DFT-PBEsol run on Ta2WMo (space group P4/mmm, tetragonal) finished: formation energy = -0.15 eV/atom
MN15-L run on YTiIr2Al (space group I-4m2, tetragonal), neutral missing Y atom (VY), calculated in a cell of 25 atoms finished: density of states within about 0.4 eV of the Fermi level = 0.649 states/eV per atom
DFT-r2SCAN run on LaIr2B2C (space group I4/mmm, tetragonal), (100) face, 5.8 Å thick finished: mean distance to the nearest neighbour = 1.930 Å, distance between the film's outermost nuclei = 3.930 Å, shortest distance between two atoms = 1.478 Å
SevenNet-0 (machine-learned potential) run on Ir3Sn4 (space group P-1) finished: volume = 20.6 Å³/atom
DFT (LDA) run on Ni3Ge (space group I4/mmm), (100) surface, 3.6 Å film finished: work function = 4.85 eV
DFT (LDA) run on Sc2C (space group P-3m1, trigonal) (remark: doubtful: it includes the strain energy of another functional's geometry) finished: formation energy = -0.45 eV/atom
DFT-HSE06 run on Ba2SrAg6 (space group P6/mmm, hexagonal), Pb at the Ag position (PbAg), doped with 8.33% lead finished: density of states within about 0.4 eV of the Fermi level = 0.406 states/eV per atom
DFT-r2SCAN run on MoO3-II (space group P21/m, monoclinic), Au at the Mo position (AuMo), 1/8 substitution finished: net spin moment of the cell = 1 μB, largest spin moment on one atom = 0.849 μB
DFT-PBEsol run on WPd12 (space group Im-3, cubic), Co at the Pd position (CoPd), 1/24 substitution finished: density of states within about 0.4 eV of the Fermi level = 1.067 states/eV per atom, spin polarisation near the Fermi level = -10.88 %, net spin moment of the cell = 2.641 μB, largest spin moment on one atom = 1.955 μB
DFT-HSE06 run on BaAg2GeSeTe3 (space group P1) (remark: doubtful) finished: theoretical widest gap near the Fermi level = 0.434 eV
DFT (LDA) run on VPd2Au2 (space group I4/mmm) (remark: doubtful: it includes the strain energy of another functional's geometry) finished: formation energy = -0.14 eV/atom
DFT-r2SCAN run on Ni2GeO4 (space group Fd-3m, cubic), Sc at the Ni position (ScNi), 1/8 substitution finished: net spin moment of the cell = 13.04 μB, largest spin moment on one atom = 1.660 μB